An In atom (bonded to 5 O; 3.90 Å from the defect) at an O vacancy holding one H (charge +1; as H on metal; the missing O was bonded to 1 Ga and 2 Zn; nearest metals Ga at 1.6 Å, Zn at 2.0 Å, Zn at 2.1 Å, Zn at 3.4 Å and Ga at 3.6 Å) in low-density non-crystalline InGaZnO<sub>4</sub> (mass density 5.24 g/cm³) was studied in r²SCAN (remark: not checked against measurements; a learned potential made the glass; without the cell's charged background, about 0.2 eV higher per unit of positive charge; with the core hole its sign may differ), where its initial-state ΔBE(In 1s) vs. the In mean in the defect-free film equals 0.18 eV and its initial-state In 1s core-level shift (CLS) from the same atom's binding energy in the pristine structure equals 0.14 eV.